Crystal & Case & Functional & Ground-state spin multiplicity \\
\hline
gaseous Ni(SiCl3)Cl & - & ωB97M-V//ωB97X-D3(BJ) & 1 \\
gaseous Mo(BCl2O)Cl4 & - & ωB97M-V//ωB97X-D3(BJ) & 2 \\
gaseous W(CH3O)2Cl3 & - & ωB97M-V//ωB97X-D3(BJ) & 2 \\
gaseous Mn(NH2)(CO)3 & name: amidotricarbonylmanganese & ωB97M-V//ωB97X-D3(BJ) & 1 \\